## amorphous SiO2 with 4.1 OH per nm², reaction [C4H9O3P]H* + Hf(OtBu)4 → [C4H9O3P]Hf(OtBu)3* + tBuOH (Hf(OtBu)4 = tetrakis(tert-butoxo)hafnium) at a full inhibitor layer of butylphosphonic acid (bound by BuPO3H2 + OH* → PC4H10O3* + H2O; 3.4 per nm²), less one molecule per cell,, 1.45 nm² cell, gas at 10 Pa
transition-state theory on optB88-vdW//r2SCAN+rVV10 results
remark: not checked against measurements; a chelated product may be lower; an upper limit; one patch of a glass that a learned potential made; the slab has a lower form; with estimated vibrations
Arrhenius activation energy for desorption of the gaseous product at 250 °C: 0.81 eV
common logarithm of k_des in s⁻¹ for the volatile product at 250 °C: 9.7